HSE predicts that the complex of F with a Si dangling bond (three Si neighbors) in the vicinity of the Si(001)/HfSiO4 interface (0.7 Å into the Si from interface 1, the upper (001) face of Si against HfSiO4) (remark: one site in one model; the site was built around H, so may be tight; a lower structure may be missing; not checked against measurements) has a passivation reaction energy (negative if exothermic) exchanging atoms with F2 molecules (Fermi level at mid-gap of Si) of -4.69 eV and a passivation reaction energy (negative if exothermic) from HF, releasing 1/2 H2 (Fermi level at mid-gap of Si) of -1.79 eV.